DFT results

1. AcTeBr (P4/nmm): r2SCAN, quasi-harmonic to first order α<sub>V</sub>/3 at room temperature (r2SCAN) 15.3 ×10⁻⁶ K⁻¹, mean linear CTE (300–1000 K, r2SCAN) 15.5 ×10⁻⁶ K⁻¹, average Grüneisen parameter at room temperature (r2SCAN) 1.92, thermal pressure coefficient αK_T at room temperature calculated with r²SCAN 2.31 MPa/K
2. Zn<sub>5</sub>Al (Cmmm): r2SCAN, quasi-harmonic to first order α<sub>V</sub>/3 at room temperature (r2SCAN) 27.6 ×10⁻⁶ K⁻¹, average Grüneisen parameter at room temperature (r2SCAN) 2.58
3. Na<sub>2</sub>Sr<sub>2</sub>PbO<sub>5</sub> (C2): r2SCAN, quasi-harmonic to first order α<sub>V</sub>/3 at room temperature (r2SCAN) 11.0 ×10⁻⁶ K⁻¹, mean linear CTE (300–1000 K, r2SCAN) 11.9 ×10⁻⁶ K⁻¹, average Grüneisen parameter at room temperature (r2SCAN) 1.04, thermal pressure coefficient αK_T at room temperature calculated with r²SCAN 2.47 MPa/K
4. Hf<sub>2</sub>Zr<sub>3</sub>Ir<sub>3</sub>N (P6<sub>3</sub>/mcm): r2SCAN, quasi-harmonic to first order α<sub>V</sub>/3 at room temperature (r2SCAN) 9.5 ×10⁻⁶ K⁻¹, mean linear CTE (300–1000 K, r2SCAN) 10.0 ×10⁻⁶ K⁻¹, average Grüneisen parameter at room temperature (r2SCAN) 2.40, thermal pressure coefficient αK_T at room temperature calculated with r²SCAN 5.55 MPa/K
5. KMgBO<sub>3</sub> (P2<sub>1</sub>3): r2SCAN, quasi-harmonic to first order α<sub>V</sub>/3 at room temperature (r2SCAN) 17.1 ×10⁻⁶ K⁻¹, mean linear CTE (300–1000 K, r2SCAN) 19.0 ×10⁻⁶ K⁻¹, average Grüneisen parameter at room temperature (r2SCAN) 1.41, thermal pressure coefficient αK_T at room temperature calculated with r²SCAN 3.04 MPa/K
6. L12 YTl<sub>3</sub>: r2SCAN, quasi-harmonic to first order α<sub>V</sub>/3 at room temperature (r2SCAN) 21.7 ×10⁻⁶ K⁻¹, average Grüneisen parameter at room temperature (r2SCAN) 2.22, thermal pressure coefficient αK_T at room temperature calculated with r²SCAN 3.46 MPa/K
7. LiSn<sub>3</sub> (R-3m): r2SCAN, quasi-harmonic to first order α<sub>V</sub>/3 at room temperature (r2SCAN) 11.9 ×10⁻⁶ K⁻¹, mean linear CTE (300–1000 K, r2SCAN) 12.6 ×10⁻⁶ K⁻¹, average Grüneisen parameter at room temperature (r2SCAN) 0.98, thermal pressure coefficient αK_T at room temperature calculated with r²SCAN 1.29 MPa/K
8. Ca<sub>3</sub>ErGa<sub>2</sub> (Pmc2<sub>1</sub>): r2SCAN, quasi-harmonic to first order α<sub>V</sub>/3 at room temperature (r2SCAN) 16.5 ×10⁻⁶ K⁻¹, mean linear CTE (300–1000 K, r2SCAN) 17.3 ×10⁻⁶ K⁻¹, average Grüneisen parameter at room temperature (r2SCAN) 1.11, thermal pressure coefficient αK_T at room temperature calculated with r²SCAN 1.63 MPa/K
9. silver metagermanate (P2<sub>1</sub>2<sub>1</sub>2<sub>1</sub>): r2SCAN, quasi-harmonic to first order α<sub>V</sub>/3 at room temperature (r2SCAN) 10.0 ×10⁻⁶ K⁻¹, average Grüneisen parameter at room temperature (r2SCAN) 1.09, thermal pressure coefficient αK_T at room temperature calculated with r²SCAN 2.55 MPa/K, r2SCAN lattice thermal expansion coefficient (1/a)(da/dT) at room temperature 6.2 ×10⁻⁶ K⁻¹, coefficient of thermal expansion α<sub>b</sub> in the b direction at room temperature calculated with r2SCAN 26.2 ×10⁻⁶ K⁻¹, c-axis CTE at room temperature (r2SCAN) -2.3 ×10⁻⁶ K⁻¹
10. NaLi<sub>4</sub>LuSi<sub>2</sub>O<sub>8</sub> (Pbcm): r2SCAN, quasi-harmonic to first order α<sub>V</sub>/3 at room temperature (r2SCAN) 11.5 ×10⁻⁶ K⁻¹, mean linear CTE (300–1000 K, r2SCAN) 13.8 ×10⁻⁶ K⁻¹, average Grüneisen parameter at room temperature (r2SCAN) 1.25, thermal pressure coefficient αK_T at room temperature calculated with r²SCAN 3.40 MPa/K
11. zinc orthoperiodate (R-3): r2SCAN, quasi-harmonic to first order α<sub>V</sub>/3 at room temperature (r2SCAN) 9.8 ×10⁻⁶ K⁻¹, mean linear CTE (300–1000 K, r2SCAN) 11.2 ×10⁻⁶ K⁻¹, average Grüneisen parameter at room temperature (r2SCAN) 1.32, thermal pressure coefficient αK_T at room temperature calculated with r²SCAN 3.89 MPa/K
12. Sr<sub>2</sub>MnSi<sub>2</sub>O<sub>7</sub> (P-42<sub>1</sub>m): r2SCAN, quasi-harmonic to first order α<sub>V</sub>/3 at room temperature (r2SCAN) 9.4 ×10⁻⁶ K⁻¹, mean linear CTE (300–1000 K, r2SCAN) 10.6 ×10⁻⁶ K⁻¹, average Grüneisen parameter at room temperature (r2SCAN) 1.21, thermal pressure coefficient αK_T at room temperature calculated with r²SCAN 2.52 MPa/K
13. TmZn3 (Pnma): r2SCAN, quasi-harmonic to first order α<sub>V</sub>/3 at room temperature (r2SCAN) 15.7 ×10⁻⁶ K⁻¹, mean linear CTE (300–1000 K, r2SCAN) 16.2 ×10⁻⁶ K⁻¹, average Grüneisen parameter at room temperature (r2SCAN) 1.72, thermal pressure coefficient αK_T at room temperature calculated with r²SCAN 3.98 MPa/K
14. La<sub>4</sub>PdTl<sub>12</sub> (Im-3m): r2SCAN, quasi-harmonic to first order α<sub>V</sub>/3 at room temperature (r2SCAN) 20.2 ×10⁻⁶ K⁻¹, average Grüneisen parameter at room temperature (r2SCAN) 2.17, thermal pressure coefficient αK_T at room temperature calculated with r²SCAN 3.23 MPa/K
15. tetragonal lanthanum dicarbide (I4/mmm): r2SCAN, quasi-harmonic to first order α<sub>V</sub>/3 at room temperature (r2SCAN) 9.7 ×10⁻⁶ K⁻¹, mean linear CTE (300–1000 K, r2SCAN) 10.7 ×10⁻⁶ K⁻¹, average Grüneisen parameter at room temperature (r2SCAN) 1.39
16. Heusler Ru<sub>2</sub>TiSi: r2SCAN, quasi-harmonic to first order α<sub>V</sub>/3 at room temperature (r2SCAN) 6.5 ×10⁻⁶ K⁻¹, mean linear CTE (300–1000 K, r2SCAN) 7.1 ×10⁻⁶ K⁻¹, average Grüneisen parameter at room temperature (r2SCAN) 1.85
17. CaErGa (Pnma): r2SCAN, quasi-harmonic to first order α<sub>V</sub>/3 at room temperature (r2SCAN) 13.5 ×10⁻⁶ K⁻¹, mean linear CTE (300–1000 K, r2SCAN) 14.1 ×10⁻⁶ K⁻¹, average Grüneisen parameter at room temperature (r2SCAN) 0.97, thermal pressure coefficient αK_T at room temperature calculated with r²SCAN 1.44 MPa/K
18. potassium lanthanum fluoride (P4/mmm): r2SCAN, quasi-harmonic to first order α<sub>V</sub>/3 at room temperature (r2SCAN) 20.8 ×10⁻⁶ K⁻¹, average Grüneisen parameter at room temperature (r2SCAN) 1.54, thermal pressure coefficient αK_T at room temperature calculated with r²SCAN 3.35 MPa/K
19. MgHfZr (P4/nmm): r2SCAN, quasi-harmonic to first order α<sub>V</sub>/3 at room temperature (r2SCAN) 10.6 ×10⁻⁶ K⁻¹, mean linear CTE (300–1000 K, r2SCAN) 11.4 ×10⁻⁶ K⁻¹, average Grüneisen parameter at room temperature (r2SCAN) 1.23, thermal pressure coefficient αK_T at room temperature calculated with r²SCAN 2.20 MPa/K
20. fluorite-type niobium dihydride (Fm-3m): r2SCAN, quasi-harmonic to first order α<sub>V</sub>/3 at room temperature (r2SCAN) 5.7 ×10⁻⁶ K⁻¹, mean linear CTE (300–1000 K, r2SCAN) 9.6 ×10⁻⁶ K⁻¹, average Grüneisen parameter at room temperature (r2SCAN) 1.41
21. La<sub>2</sub>MgNi<sub>2</sub> (P4/mbm): r2SCAN, quasi-harmonic to first order α<sub>V</sub>/3 at room temperature (r2SCAN) 16.2 ×10⁻⁶ K⁻¹, mean linear CTE (300–1000 K, r2SCAN) 16.8 ×10⁻⁶ K⁻¹, average Grüneisen parameter at room temperature (r2SCAN) 1.49, thermal pressure coefficient αK_T at room temperature calculated with r²SCAN 2.69 MPa/K
22. Sr2CuO2Cl (R-3m): r2SCAN, quasi-harmonic to first order α<sub>V</sub>/3 at room temperature (r2SCAN) 11.2 ×10⁻⁶ K⁻¹, mean linear CTE (300–1000 K, r2SCAN) 12.2 ×10⁻⁶ K⁻¹, average Grüneisen parameter at room temperature (r2SCAN) 1.07, thermal pressure coefficient αK_T at room temperature calculated with r²SCAN 1.82 MPa/K
23. Nb<sub>2</sub>BN (Cmcm): r2SCAN, quasi-harmonic to first order α<sub>V</sub>/3 at room temperature (r2SCAN) 6.0 ×10⁻⁶ K⁻¹, mean linear CTE (300–1000 K, r2SCAN) 7.2 ×10⁻⁶ K⁻¹, average Grüneisen parameter at room temperature (r2SCAN) 1.84
24. zinc metavanadate (P-1): r2SCAN, quasi-harmonic to first order α<sub>V</sub>/3 at room temperature (r2SCAN) 12.0 ×10⁻⁶ K⁻¹, mean linear CTE (300–1000 K, r2SCAN) 13.3 ×10⁻⁶ K⁻¹, average Grüneisen parameter at room temperature (r2SCAN) 1.12, thermal pressure coefficient αK_T at room temperature calculated with r²SCAN 3.03 MPa/K
25. monoclinic nickel diphosphide (C2/c): r2SCAN, quasi-harmonic to first order α<sub>V</sub>/3 at room temperature (r2SCAN) 4.1 ×10⁻⁶ K⁻¹, mean linear CTE (300–1000 K, r2SCAN) 5.0 ×10⁻⁶ K⁻¹, average Grüneisen parameter at room temperature (r2SCAN) 0.52, thermal pressure coefficient αK_T at room temperature calculated with r²SCAN 1.21 MPa/K
26. Li4TiGeO6 (Cm): r2SCAN, quasi-harmonic to first order α<sub>V</sub>/3 at room temperature (r2SCAN) 14.0 ×10⁻⁶ K⁻¹, mean linear CTE (300–1000 K, r2SCAN) 17.3 ×10⁻⁶ K⁻¹, average Grüneisen parameter at room temperature (r2SCAN) 1.04, thermal pressure coefficient αK_T at room temperature calculated with r²SCAN 2.84 MPa/K
27. full-Heusler Ru<sub>2</sub>TiSn: r2SCAN, quasi-harmonic to first order α<sub>V</sub>/3 at room temperature (r2SCAN) 7.1 ×10⁻⁶ K⁻¹, mean linear CTE (300–1000 K, r2SCAN) 7.5 ×10⁻⁶ K⁻¹, average Grüneisen parameter at room temperature (r2SCAN) 1.88
28. CaB<sub>2</sub>C<sub>4</sub> (Amm2): r2SCAN, quasi-harmonic to first order α<sub>V</sub>/3 at room temperature (r2SCAN) 4.2 ×10⁻⁶ K⁻¹, mean linear CTE (300–1000 K, r2SCAN) 5.8 ×10⁻⁶ K⁻¹, average Grüneisen parameter at room temperature (r2SCAN) 0.85, thermal pressure coefficient αK_T at room temperature calculated with r²SCAN 1.43 MPa/K
29. anti-Ruddlesden–Popper Ca<sub>4</sub>As<sub>2</sub>O (I4/mmm): r2SCAN, quasi-harmonic to first order α<sub>V</sub>/3 at room temperature (r2SCAN) 16.0 ×10⁻⁶ K⁻¹, mean linear CTE (300–1000 K, r2SCAN) 16.8 ×10⁻⁶ K⁻¹, average Grüneisen parameter at room temperature (r2SCAN) 1.75, thermal pressure coefficient αK_T at room temperature calculated with r²SCAN 2.94 MPa/K
30. RbLaO<sub>2</sub> (R-3m): r2SCAN, quasi-harmonic to first order α<sub>V</sub>/3 at room temperature (r2SCAN) 13.8 ×10⁻⁶ K⁻¹, mean linear CTE (300–1000 K, r2SCAN) 14.5 ×10⁻⁶ K⁻¹, average Grüneisen parameter at room temperature (r2SCAN) 1.47
31. K3BaSbTe (Pmmn): r2SCAN+rVV10, quasi-harmonic to first order α<sub>V</sub>/3 at room temperature (r2SCAN) 30.8 ×10⁻⁶ K⁻¹, average Grüneisen parameter at room temperature (r2SCAN) 1.77, thermal pressure coefficient αK_T at room temperature calculated with r²SCAN 1.90 MPa/K
32. skutterudite LaRu<sub>4</sub>P<sub>12</sub>: r2SCAN, quasi-harmonic to first order α<sub>V</sub>/3 at room temperature (r2SCAN) 6.7 ×10⁻⁶ K⁻¹, mean linear CTE (300–1000 K, r2SCAN) 7.6 ×10⁻⁶ K⁻¹, average Grüneisen parameter at room temperature (r2SCAN) 1.50, thermal pressure coefficient αK_T at room temperature calculated with r²SCAN 3.39 MPa/K